Task: estimate the r²SCAN result for monoclinic Sc₂Zr₂Co₂In₅ in P2/m.
Answer: nearest neighbours (Co–Co) 2.59 Å, nearest neighbours (Sc–Co) 2.62 Å, nearest neighbours (Zr–Co) 2.66 Å, nearest neighbours (Co–In) 2.79 Å and nearest neighbours (In–In) 2.97 Å

Q: What does r²SCAN + SOC give for tetragonal BaPb₃Cl₈ in I4/mmm?
A: The r2SCAN gap with the coupling is 3.25 eV.

Task: estimate the r²SCAN result for trigonal LaSnSbO₆ in P312.
Answer: distance to the next valence band 0.04 eV

Q: What does r²SCAN+U give for NaBaNpBr6 in P-31c?
A: The quadrupole coupling size (Ba) is 0.498 MHz, the highest NQR line (Ba) is 0.249 MHz, the field gradient Vzz (Br) is 8.14 ×10²¹ V/m², the field gradient's asymmetry (Br) is 0.84, the quadrupole coupling size (Br) is 60.7 MHz and the highest NQR line (Br) is 33.8 MHz.